compound, space group, case, functional, remark, result
surface dissociation step CH3CHO* + * → CH3CO* + H* on Al/Co-terminated CoAl(110), -, -, harmonic transition-state theory on r2SCAN+rVV10//rev-vdW-DF2, the same calculation in rev-vdW-DF2 missed its lab check on barriers; the slab's lower magnetic state isn't used, log10 of the backward rate constant in site⁻¹ s⁻¹ at 300 °C and unit coverages 6.5; log10 of the reaction probability per incident gas molecule at 300 °C 0.0
the gas-phase dissociation N2F4 → NF2 + NF2, -, parent molecule: tetrafluorohydrazine, ωB97M-V//ωB97X-D3(BJ), not checked against measurements, 0 K bond dissociation energy 0.82 eV
the gas-phase reaction SiH3(NsBu2) → SiH2 + HNsBu2, -, -, PBE0-D3(BJ), -, "absolute value of the TS imaginary frequency 1543 cm⁻¹; interatomic distance between silicon and hydrogen in the transition state, for the bond that breaks 1.599 Å; interatomic distance between silicon and nitrogen in the transition state, for the bond that breaks 1.878 Å; TS N-H bond distance (bond being made) 1.402 Å"
"ZrO2, tetragonal, S.G. P42/nmc, 6.25% of cation sites occupied by Ti", -, "clamped to the polar phase's (111) plane at +2% biaxial strain, in its own lowest orientation, one quasi-random Zr30Ti2O64 cell", DFT-LDA, not checked against measurements, computed VBM–CBM gap (counting any defect levels) 3.38 eV
beta-silicon nitride, -, "Ir_i, net spin 1 μB at charge 0 and 0 μB at charge -1", DFT (r2SCAN), "the carrier changes its orbital on the way; from an extrapolated curve; such barriers missed their lab check, and real ones can be far lower", "height of the crossing point above the initial-state minimum in the configuration coordinate diagram, hole capture at q = -1 0.32 eV"
the gas-phase reaction HiPr-amd → CH3CH(CH3)NHC(CH3)N + CH3CHCH3, -, "HiPr-amd: N,N'-diisopropylacetamidine", ωB97M-V//PBE0-D3(BJ), not checked against measurements, molar enthalpy of reaction at 298 K 321.8 kJ mol⁻¹
C96H54 model of a-C:H at 36 at% H, -, "one H2 molecule, at one cell's bottleneck, in a ring of 26 C atoms, centred 1.43 Å from the nearest atom of the undisturbed glass, closest contact H to H 1.68 Å", transition-state theory on r2SCAN+rVV10, this method missed its lab check on average over such films; the glass is a bond-switching model; uncertain by an order of magnitude or more; a real film may be far more permeable, "log₁₀[P/(mol m⁻¹ s⁻¹ Pa⁻¹)] (that cell, dilute gas, 25 °C) -28.0; log₁₀[P/(mol m⁻¹ s⁻¹ Pa⁻¹)] (that cell, dilute gas, 200 °C) -22.5; log₁₀[P/(mol m⁻¹ s⁻¹ Pa⁻¹)] (that cell, dilute gas, 400 °C) -19.7"
Lu-substituted wurtzite GaN (16.7% cation-site substitution), -, "(0001) film at 0% biaxial strain, one quasi-random Ga40Lu8N48 cell, single domain", r2SCAN+rVV10, not checked against measurements, "piezoelectric modulus e33 1.26 C/m²; piezoelectric modulus e31 -0.52 C/m²; piezoelectric modulus e15 -0.30 C/m²; e31,eff of a substrate-clamped thin film -1.01 C/m²"
V_O near the a-Al2O3/a-InGa3Zn2O8 interface, -, "3.0 Å into the amorphous Al2O3 from interface 1, at a site bonded to 3 Al", DFT (r2SCAN), one site in one model; a nearby site is lower; a lower state of another sort isn't counted; a lower structure may be missing; the same calculation in HSE06 missed its lab check, effective U for charge state +1 -0.26 eV
near-interface Si2O≡Si• center with added H in Al2O3/Si(001), -, "0.6 Å into the Si from interface 2, the lower (001) face of Si against Al2O3", hybrid DFT (HSE06), one site in one model, total spin magnetic moment (q = 0) 0.00 μ_B
the gas-phase reaction Rh(MeCp)(chd) → Rh(cyclo[CH2CHCHCHCHCH]) + cyclo[C(CH3)CHCH2CHCH], -, "chd: 1,3-cyclohexadiene", optB88-vdW//PBE0-D3(BJ), the same calculation in ωB97M-V missed its lab check on main-group barriers; the saddle lies below the separated products, ΔH‡_298 (single step) 246.4 kJ mol⁻¹
WSi2 (tungsten disilicide), "I4/mmm, No. 139", "Co_W, rich limits set by the pure elements or spontaneous vacancies, ignoring other compounds", DFT (r2SCAN), not checked against measurements; may not be converged with the cell's size; the lone guest isn't fully relaxed, "Co impurity formation energy in the W-rich limit, referenced to bulk Co 1.70 eV; Co impurity formation energy in the Si-rich limit, referenced to bulk Co 0.76 eV"